Simulation summary

r2SCAN on r2SCAN+rVV10 geometries gives intact adsorbed NF3 on adsorbate-free W(110) (surface coverage 0.88 nm⁻²) (remark: at best metastable, as a reacted form is lower) a Φ_(surface+adsorbate) of 4.72 eV. r2SCAN on r2SCAN+rVV10 geometries predicts that the adsorbed product of the step AlMe3 → AlMe2* + Me* on adsorbate-free Ag(111) (surface coverage 0.87 nm⁻²) (remark: the product may have lower forms) has a Φ_(surface+adsorbate) of 4.38 eV.